Computed values

Calculations on a (11$\bar{2}$0) slab of rhombohedral CoNi$_{2}$Cu (space group R$\bar{3}$m) (6.2 Å thick layer) with DFT-HSE06 yield a theoretical band gap of 0.00 eV. Calculations on an oxygen-on-nitrogen substitution (O$_{N}$) (site 1 of 5) in monoclinic Ga$_{3}$Al$_{3}$N$_{5}$P (space group Cm) (sublattice concentration 1/15) with MACE-MPA-0 (machine-learned potential) yield a substitution energy of -1.56 eV. With PET-OMat-S (machine-learned potential), we obtain for triclinic Co$_{2}$Ni$_{2}$PdPt$_{5}$Cu$_{6}$ (space group P1) a volume of 13.1 Å³ per atom. With MACE-MPA-0 (machine-learned potential), we obtain for cubic VRuIrGa (space group F$\bar{4}$3m) a longitudinal speed of sound in a polycrystal of 5.268 km/s, a transverse speed of sound in a polycrystal of 2.502 km/s and an elastic Debye temperature of 350.0 K. With HISS, we obtain for the (110) surface of Ga2SiSe (space group I-42d) (10.0 Å film) a theoretical band gap of 1.54 eV. With r²SCAN+D3(BJ), we obtain for monoclinic W$_{4}$S$_{4}$TeSe$_{3}$ (space group Cm) an energy of mixing from WSSe and WSTe in the P-6m2 structure of 1.172 meV/atom. With TM, we obtain for Cu3Au-type TiPt$_{3}$ (remark: doubtful: the average over energy may be far from the value at the Fermi level itself, and can even change the other way) a density of states within about 0.4 eV of the Fermi level of 0.704 states/eV per atom. Calculations on a mercury-on-gallium substitution (Hg$_{Ga}$) in tetragonal TaPd$_{9}$Ga$_{2}$ (space group P4/mmm) (sublattice concentration 1/8) with DFT-r2SCAN yield a density of states within about 0.4 eV of the Fermi level of 0.476 states/eV per atom. With DFT-PBEsol, we obtain for a fluorine-on-boron substitution (F$_{B}$) in monoclinic WB (space group C2/c) (sublattice concentration 1/14) a density of states within about 0.4 eV of the Fermi level of 0.390 states/eV per atom. With DFT-PBEsol, we obtain for Zr2Ga (space group I4/mcm) an elastic constant C33 of 169.2 GPa, an elastic constant C44 of 83.43 GPa, a Poisson's ratio (Hill average) of 0.289, a longitudinal speed of sound in a polycrystal of 5.175 km/s, a transverse speed of sound in a polycrystal of 2.817 km/s and an elastic Debye temperature of 346.3 K. With DFT-PBEsol, we obtain for Na substituting for Pt in PtTe2 (space group P-3m1) (1 in 9) a substitution energy of 1.34 eV. With rev-vdW-DF2, we obtain for a (11$\bar{2}$0) slab of rhombohedral Nb$_{2}$GaC (space group R$\bar{3}$m) (9.4 Å thick layer) (remark: doubtful: it includes the strain energy of another functional's geometry) a surface energy of 2.61 J/m². Calculations on ScCr2Ga4 (space group I4/mmm) with HSEsol yield a net moment of 0.82 μB per atom. With DFT-HSE06, we obtain for a tungsten-on-hafnium substitution (W$_{Hf}$) in hexagonal ScHfPd$_{4}$Ga$_{2}$ (space group P$\bar{6}$m2) (sublattice concentration 1/4) a substitution energy of 3.67 eV. With GAM, we obtain for a two-dimensional (2D) nanosheet of rhombohedral ordered Hf$_{0.25}$Zr$_{0.75}$Se$_{2}$ (space group R$\bar{3}$m) (layer count 3) a theoretical smallest direct gap of 0.418 eV. Calculations on neutral sodium on the bismuth site (Na$_{Bi}$) (11-fold site) in trigonal ordered Cs$_{0.5}$Na$_{2.5}$Bi (space group P3m1) (relative to the pure elements, supercell of 32 atoms) with DFT-r2SCAN (remark: doubtful: it includes the strain energy of another functional's geometry) yield a defect formation energy of 2.78 eV. With DFT-PBEsol, we obtain for rhombohedral Hf$_{4}$C$_{3}$ (space group R$\bar{3}$m) a density of states within about 0.2 eV of the Fermi level of 0.347 states/eV per atom. Calculations on an oxygen-on-fluorine substitution (O$_{F}$) (5-fold site) in tetragonal CsAgF$_{3}$ (space group I4/mcm) (x_O = 16.7%) with r²SCAN+rVV10 yield a density of states within about 0.4 eV of the Fermi level of 0.611 states/eV per atom. Calculations on a cadmium-on-silver substitution (Cd$_{Ag}$) in cubic CrAg$_{3}$Se$_{4}$ (space group P$\bar{4}$3m) (x_Cd = 16.7%) with DFT-HSE06 yield a net spin moment of the cell of 3.212 μB and a largest spin moment on one atom of 2.700 μB. With PET-OMAD-S (machine-learned potential), we obtain for BaMgAgGe2 (space group I-4m2) a bulk modulus of 54 GPa. Calculations on the (101) surface of V2MoRu3 (space group P4/mmm) (11.1 Å film) with SOGGA yield a net moment of 0.11 μB per atom. With DFT-HSE06, we obtain for a slab model of the (101) surface of FePt$_{4}$Pd (thickness ≈ 11 Å, Au substituted for the outermost Pt) a density of states within about 0.2 eV of the Fermi level of 0.433 states/eV per atom, a spin polarisation near the Fermi level of -36.52 % and a largest spin moment on one atom of 3.611 μB. Calculations on a (100) slab of orthorhombic KGeNO (space group Pca2$_{1}$) (11.5 Å thick layer) with DFT (LDA) yield an electron affinity of 2.62 eV. With r²SCAN+D3(BJ)-ATM, we obtain for monoclinic CuGe$_{2}$P$_{3}$ (space group Cc) (remark: doubtful: the gap is so narrow that the bands may be inverted) a hole mass (harmonic mean over directions) of 0.164 m_e. In experiments on CuGe2P3 (F-43m), the hole mass is 0.56 m_e (optical effective mass, p-type, Hall and infrared reflectivity).